DFT results

According to r2SCAN, Sr2TiNbO6 in I4/m (+2% uniaxial strain along [110]) has a volume of 12.7 Å³ per atom. According to HSE06, monoclinic MnCoNi10 in #12 has a volume of 11.3 Å³ per atom. At the MACE-MPA-0+D3(BJ) (machine-learned potential) level, orthorhombic Be2C3 in #58 (remark: doubtful: it relaxed to a cell whose proportions differ from the given one's by over 8%) shows a volume of 8.0 Å³ per atom. At the r²SCAN+SOC level, TiRuC in Pmn21 shows a volume of 11.9 Å³ per atom. At the HSE06 level, trigonal La6Cu2SiGeSe14 in #143 shows a volume of 25.7 Å³ per atom. According to optB88-vdW, rhombohedral Sr4N2HI in #166 has a volume of 23.6 Å³ per atom. At the HSE06 level, monoclinic InGaAl2P2Sb2 in #3 ((001) in-plane biaxial strain of -1.2%) shows a volume of 25.5 Å³ per atom. At the HSE06 level, Ti5Ir4Al in P4/mmm shows a volume of 14.9 Å³ per atom.